compound & space group & case & functional & remark & result \\
\hline
Sn$_3$Ge$_2$SiN$_8$ & Pm & neutral Ge vacancy ($\mathrm{V_{Ge}}$) (site 2 of 2), 28-atom cell & MS2 & - & net magnetic moment of the simulation cell (spin only) 4 μ_B; highest spin magnetic moment among all atomic sites 0.739 μ_B \\
ScGa$_2$AlO$_6$ & R3 & - & SevenNet-l3i5 (machine-learned potential) & - & volume 10 Å³ per atom \\
WC-type niobium nitride & - & Bi substitutional on Nb ($\mathrm{Bi_{Nb}}$), 1 in 18 & GGA-PBEsol & doubtful: the average over energy may be far from the value at the Fermi level itself, and can even change the other way & electronic DOS in a window of about ±0.4 eV centered on the Fermi energy 0.143 states/eV per atom \\
Ga$_3$AlO$_6$ & Cm & Sn substitutional on Ga ($\mathrm{Sn_{Ga}}$) (site 3 of 3), 1 in 9 & r²SCAN & doubtful: it includes the strain energy of another functional's geometry & ΔE$_{sub}$ 3.5 eV \\
cubic mercury telluride(110) & F$\bar{4}$3m & 11.5 Å film & GGA-PBEsol & - & average nearest-neighbour interatomic distance 2.778 angstrom; slab thickness d between the centres of the outermost atoms 9.627 angstrom; min. internuclear distance 2.755 angstrom \\
Sr3Zr2SnO9 & Cmmm & - & r²SCAN & - & volume 14 Å³ per atom \\
HfTi$_7$Si$_8$ & Pm & Al substitutional on Si ($\mathrm{Al_{Si}}$) (site 8 of 8), 12.5% Al & r²SCAN & - & lattice parameter along the a axis 8.294 angstrom; b 3.660 angstrom; lattice parameter c 8.340 angstrom; ⟨d$_{NN}$⟩ (dopant site, 9-fold coordination) 2.642 angstrom; volumetric strain based on volume per atom 1.660 % \\
orthorhombic barium chloride(010) & Pnma & 9.3 Å film & rSCAN & - & VBM depth below vacuum 7.0 eV \\